Simulation summary

Within r²SCAN ΔSCF on r²SCAN+rVV10 geometries, a C atom (bonded to 3 H and C; one of 2 alike) of intact adsorbed Mg(EtCp)2 on α-cristobalite SiO2 (101) with silanol number α_OH = 4.9 nm⁻² (single silanols) (surface coverage 0.61 nm⁻²) (remark: its lab check passed, but had no case like this) is found to have an E_B(C 1s) (adsorbate-free surface E_vac = 0, calibrated to one experimental line) of 289.50 eV.
A C atom (in CH3; bonded to 3 H, and to Si of the surface; one of 3 alike) of reacted AlMe3 (split into Al (on N) and 3 × CH3 (on Si)) on clean (0001) surface of β-Si3N4 (surface coverage 0.67 nm⁻²) was studied in PBEsol ΔSCF on r²SCAN+rVV10 geometries (remark: its lab check passed, but had no case like this; the surface is metastable, as it has a lower form; other products may be lower), where its E_B(C 1s) (adsorbate-free surface E_vac = 0, calibrated to one experimental line) equals 289.49 eV.
A C atom (in C9H17HfN2; bonded to 3 H and N; one of 4 alike) of the adsorbed product of the step O-H* + HfCp(NMe2)3 → O-Hf(C5H5)(NMe2)2* + HNMe2 on HfO2(-111) (monoclinic, hydroxylated, 2.3 terminal OH nm⁻² + 2.3 bridging OH nm⁻²) (surface coverage 0.76 nm⁻²) was studied in r²SCAN ΔSCF on r²SCAN+rVV10 geometries (remark: its lab check passed, but had no case like this; the product may have lower forms), where its E_B(C 1s) (adsorbate-free surface E_vac = 0, calibrated to one experimental line) equals 290.23 eV.
Within PBEsol ΔSCF on r²SCAN+rVV10 geometries, a C atom (in C2H5; bonded to 2 H and C, and to 3 Mo of the surface) of reacted EtI (split into C2H5 (on Mo) and I (on Mo)) on bare Mo(110) (coverage 0.89 per nm²) (remark: its lab check passed, but had no case like this; other products may be lower) is found to have a C 1s binding energy (referenced to the Fermi level, calibrated to one measured line) of 284.81 eV.
Within PBEsol ΔSCF on r²SCAN+rVV10 geometries, a C atom (bonded to 3 H and Ti; one of 2 alike) of gaseous bis(cyclopentadienyl)dimethyltitanium (TiCp2Me2) (single molecule in vacuum) is found to have a binding energy E_b of the carbon 1s level with respect to the vacuum level on a scale anchored to one measured peak of 288.47 eV and a C 1s BE shift from C with 4 bonded H neighbors in CH4 vapor of -2.37 eV.
A C atom (bonded to O and Mo; one of 4 alike) of intact adsorbed Mo(CO)6 on bare NiAl(110) (coverage 1.08 per nm²) was studied in RPBE ΔSCF on r²SCAN+rVV10 geometries (remark: its lab check passed, but had no case like this; at best metastable, as a reacted form is lower), where its C 1s binding energy (referenced to the Fermi level, calibrated to one measured line) equals 286.04 eV.
An added C atom (bonded to 1 N at 1.32 Å and 3 Ti at 1.99 to 2.34 Å; in the electrode's outer plane) at interstitial C (in the electrode's outer plane) in a stack of a-HfO2 between two TiN(001) contacts (5.2 extra O/nm²) was studied in PBEsol ΔSCF on r²SCAN geometries (remark: atoms' shifts narrowly missed their lab check; one small model of the interface; the stack has a lower, rebuilt form; includes a wider rearrangement of the stack; atoms move off their sites; the oxide's binding energies are probably too high), where its C 1s binding energy relative to the Fermi level, calibrated to one measured line equals 283.49 eV.
A C atom (in C2H5N; bonded to 3 H and N) of reacted Ta(NMe2)5 (split into C8H24N4Ta (on Al and Ru), C2H5N (on Al and Ru) and H (on Ru)) on bare RuAl(110) surface (surface coverage 1.00 nm⁻²) was studied in PBEsol ΔSCF on r²SCAN+rVV10 geometries (remark: its lab check passed, but had no case like this; other products may be lower), where its C 1s binding energy (referenced to the Fermi level, calibrated to one measured line) equals 285.71 eV.
Within PBEsol ΔSCF on r²SCAN+rVV10 geometries, a C atom (in C2H6N; bonded to 3 H and N; C-N 1.47 Å) of the adsorbed product of the step Ti(NMe2)4 → Ti(NMe2)3* + NMe2* on Ru(0001)-(2×2) with 0.25 ML of O in hcp sites (surface coverage 0.99 nm⁻²) (remark: its lab check passed, but had no case like this; the product may have lower forms) is found to have a C 1s binding energy (referenced to the Fermi level, calibrated to one measured line) of 285.23 eV.
A C atom (bonded to 3 H and C; one of 2 alike) of intact adsorbed iPrOH on clean (010)-oriented NiSi surface (Pnma convention, b shorter than a and c) (surface coverage 0.89 nm⁻²) was studied in PBEsol ΔSCF on r²SCAN+rVV10 geometries (remark: its lab check passed, but had no case like this; the thin slab distorts; the surface is metastable, as it has a lower form; the hole is probably overscreened in this small cell), where its C 1s binding energy (referenced to the Fermi level, calibrated to one measured line) equals 285.43 eV.
Within r²SCAN ΔSCF on r²SCAN+rVV10 geometries, a C atom (bonded to H, 2 C and Ru, and to Ti of the surface; C-C 1.44 Å, C-Ru 2.22 Å, C-surface Ti 2.52 Å) of intact adsorbed RuCp2 on bare C54-phase TiSi2(001) (surface coverage 0.64 nm⁻²) (remark: its lab check passed, but had no case like this; the thin slab distorts; the surface is metastable, as it has a lower form; partly dissociated, with a bond stretched by over 18%) is found to have a C 1s binding energy (referenced to the Fermi level, calibrated to one measured line) of 285.15 eV.
A C atom (bonded to O, and to Ti of the surface) of intact adsorbed CO on bare TiN(100) (coverage 0.86 per nm²) was studied in PBEsol ΔSCF on r²SCAN+rVV10 geometries (remark: its lab check passed, but had no case like this), where its C 1s binding energy (referenced to the Fermi level, calibrated to one measured line) equals 285.77 eV.
Within PBEsol ΔSCF on r²SCAN+rVV10 geometries, a C atom (bonded to H, C and S, and to Si of the surface; one of 2 alike) of intact adsorbed thiophene on uncovered (111) face of CoSi2 with a terminal silicon–cobalt–silicon trilayer (surface coverage 0.91 nm⁻²) (remark: its lab check passed, but had no case like this) is found to have a C 1s binding energy (referenced to the Fermi level, calibrated to one measured line) of 284.64 eV.
A C atom (bonded to H, O and 2 C; one of 4 alike) of intact adsorbed Ti(OiPr)4 on bare α-Al2O3(0001) (coverage 0.73 per nm²) was studied in PBEsol ΔSCF on r²SCAN+rVV10 geometries (remark: its lab check passed, but had no case like this), where its E_B(C 1s) (adsorbate-free surface E_vac = 0, calibrated to one experimental line) equals 291.53 eV.
Within r²SCAN ΔSCF on r²SCAN+rVV10 geometries, a C atom (in C5H9O2; bonded to H and 2 C) of reacted acetylacetone (enol) (turned into C5H9O2 (with H from the slab, on Si)) on 2×1-reconstructed Si(100) slab with both atoms of every dimer singly H-terminated (surface coverage 0.85 nm⁻²) (remark: other products may be lower) is found to have an E_B(C 1s) (adsorbate-free surface E_vac = 0, calibrated to one experimental line) of 288.33 eV.
Within r²SCAN ΔSCF on r²SCAN+rVV10 geometries, a C atom (in C4H10AlO; bonded to 3 H and C; one of 2 alike) of reacted AlMe2(OiPr) (split into C4H10AlO (on W) and CH3 (on W)) on clean W(110) surface (surface coverage 0.88 nm⁻²) (remark: its lab check passed, but had no case like this; other products may be lower) is found to have a C 1s binding energy (referenced to the Fermi level, calibrated to one measured line) of 284.78 eV.
A C atom (in C5H5; bonded to H and 2 C, and to Ir of the surface; C-C 1.49 Å, C-surface Ir 2.11 Å) of the adsorbed product of the step RuCp2 → Ru(C5H5)* + C5H5* on clean Ir(111) surface (surface coverage 0.98 nm⁻²) was studied in PBEsol ΔSCF on r²SCAN+rVV10 geometries (remark: its lab check passed, but had no case like this; the product may have lower forms), where its C 1s binding energy (referenced to the Fermi level, calibrated to one measured line) equals 284.06 eV.
Within HSE06 ΔSCF on r²SCAN+rVV10 geometries, a C atom (bonded to 2 O and C) of intact adsorbed acetic acid on amorphous InGaZnO4 surface with OH at an areal density of 6.9 nm⁻² (surface coverage 0.86 nm⁻²) (remark: its lab check passed, but had no case like this; one small patch, and a learned potential made the glass; the surface is metastable, as it has a lower form; less sure, as electrons probably drifted into a level that the hole pulls down) is found to have an E_B(C 1s) (adsorbate-free surface E_vac = 0, calibrated to one experimental line) of 294.53 eV.